PBEsol run on tetragonal SnRh2Fe (No. 139), (100) slab, 8.2 Å film finished: work function φ = 4.67 eV